Relaxed structures from a DFT study of one impact of a neutral 25 eV Ar atom on fluorinated monoclinic HfO2(-111), with 18.3 F per nm², after 4.6 exchanges per nm² of O for 2 F; incident along the normal, aimed at a point 0.1 Å from the highest Hf atom, on a line that passes 1.35 Å from F 1.2 Å above the top and 1.67 Å from F 1.0 Å above the top

They can include metastable forms, forms that only their symmetry keeps from distorting, and reference structures, such as a clean host or a free molecule. Many lattices were held, and may come from another functional. Learned potentials proposed many of the starting structures, and made any amorphous part.

A slab after an impact (60 F, 36 Hf and 42 O atoms), relaxed in r2SCAN with the first 45 atoms held:
138
Lattice="11.8704 0 0 -4.9449 11.0328 0 0 0 27.2" pbc="T T F"
F 9.338 1.95 2.002
F 3.736 5.632 2
F -1.868 9.308 2
F 6.496 1.331 2.55
F 0.893 5.012 2.549
F 7.156 8.689 2.55
F 2.478 2.904 2.79
F 8.741 6.584 2.793
F 3.136 10.257 2.793
F -0.059 2.375 2.91
F 6.208 6.051 2.912
F 0.603 9.726 2.913
F 7.902 3.656 3.112
F 2.297 7.333 3.113
F -3.308 11.009 3.113
F 10.588 0.273 3.436
F 4.982 3.952 3.436
F -0.624 7.63 3.437
O 4.238 0.622 3.831
Hf 9.644 2.478 3.787
O -1.368 4.301 3.831
Hf 4.039 6.155 3.787
O 4.898 7.978 3.832
Hf -1.566 9.832 3.787
Hf 6.326 0.195 4.047
Hf 0.721 3.875 4.045
Hf 6.986 7.552 4.046
Hf 3.796 2.488 4.232
Hf -1.809 6.166 4.234
Hf 4.457 9.844 4.233
F 8.348 0.873 4.5
F 2.743 4.551 4.499
F -2.862 8.229 4.502
Hf 0.484 0.349 4.714
Hf 6.749 4.027 4.713
Hf 1.143 7.705 4.713
F 1.806 2.053 4.871
O 5.873 2.157 4.941
F 8.072 5.729 4.874
O 0.267 5.835 4.941
F 2.467 9.407 4.875
O 6.533 9.512 4.942
O -0.677 2.062 5.205
O 5.588 5.74 5.205
O -0.017 9.419 5.206
O 2.888 6.917 5.434
O 8.505 3.22 5.459
O -2.698 10.596 5.476
O 3.781 2.841 6.206
O -1.789 6.557 6.182
O 4.445 10.259 6.178
O 1.002 3.84 6.521
O 7.247 7.518 6.47
O 6.592 0.212 6.563
O 0.202 0.268 6.794
O 6.495 3.941 6.806
O 0.866 7.598 6.808
Hf 6.144 9.291 7.04
Hf -0.089 5.612 7.056
Hf 5.458 2.011 7.169
O -1.387 4.082 7.287
Hf 5.951 5.956 7.33
O 4.867 7.754 7.268
Hf 0.364 9.643 7.298
O 4.217 0.408 7.412
Hf -0.281 2.272 7.382
O 3.977 5.355 7.438
Hf 8.544 3.492 7.491
Hf 2.919 7.153 7.484
O -1.553 8.997 7.453
Hf -2.697 10.827 7.517
O 9.632 1.676 7.606
Hf -2.873 7.503 7.745
Hf 8.308 0.122 7.791
Hf 2.758 3.772 7.789
O 8.093 5.539 8.005
O 2.446 9.169 8.052
O 1.751 1.788 8.165
O -3.997 9.264 8.17
O 1.616 5.594 8.337
O 7.247 1.994 8.371
F -1.164 6.463 8.596
F 5.052 10.188 8.557
O 4.546 3.065 8.69
F 0.431 9.808 9.348
O -0.267 2.783 9.429
O 5.988 6.035 9.377
O 3.355 7.233 9.563
F -2.303 10.307 9.555
F 0.213 0.154 9.688
O 8.814 3.69 9.673
O -3.287 7.44 9.836
O 2.827 11.008 9.821
O 2.33 3.74 9.879
F 6.149 8.466 9.901
F 0.924 7.451 10.006
Hf 7.813 5.576 10.098
F 3.359 1.39 10.173
Hf 2.305 9.046 10.221
Hf 1.389 1.807 10.384
F 5.641 1.538 10.521
Hf 2.089 5.748 10.502
Hf -3.927 9.371 10.519
Hf 7.63 1.879 10.553
F 9.683 1.444 10.689
F 6.472 3.774 10.655
Hf 4.278 3.185 10.757
F -0.071 5.052 10.754
Hf -1.462 3.367 10.994
O 4 5.216 11.078
Hf 4.956 7.132 11.101
F 4.131 9.12 11.13
F -2.322 5.412 11.493
F 1.433 0.201 11.635
F 6.832 6.253 11.725
F -0.812 7.58 11.703
F 2.608 7.389 11.769
F 1.112 9.516 11.817
F 0.043 2.269 11.854
F 2.65 2.676 11.992
F -2.361 9.221 11.959
F 8.61 3.044 12.055
F 6.915 8.933 12.085
F 7.143 1.026 12.384
F 4.262 0.295 12.627
F 1.365 5.457 12.561
F 5.157 2.873 12.691
Hf -0.603 5.987 12.848
F -0.981 4.022 12.989
F 4.879 7.174 12.984
Hf -0.641 9.344 13.022
F 0.294 7.621 13.8
Hf 5.68 1.345 13.951
F -1.876 6.243 14.198
F 0.801 10.369 14.282
F -1.673 9.334 14.579
F 7.111 2.018 14.963
F 4.279 1.707 15.149
